r2SCAN run on CaAg4In2Ga (R-3m) finished: volume-normalized absorption cross section of a small nanosphere in water (400–700 nm) = 13 μm²/μm³, volume-normalized absorption cross section of a small nanosphere in water (700–1350 nm) = 3.4 μm²/μm³
r2SCAN+rVV10 run on La4SnAs2Se (P2/m) finished: volume-normalized absorption cross section of a small nanosphere in water (400–700 nm) = 13 μm²/μm³, volume-normalized absorption cross section of a small nanosphere in water (700–1350 nm) = 8.2 μm²/μm³
r2SCAN run on intermetallic YScPdAu (F-43m, #216) finished: volume-normalized absorption cross section of a small nanosphere in water (400–700 nm) = 32 μm²/μm³, volume-normalized absorption cross section of a small nanosphere in water (700–1350 nm) = 8.3 μm²/μm³
r2SCAN run on intermetallic YNiZn11 (C2/m, #12) finished: volume-normalized absorption cross section of a small nanosphere in water (400–700 nm) = 12 μm²/μm³, volume-normalized absorption cross section of a small nanosphere in water (700–1350 nm) = 4.4 μm²/μm³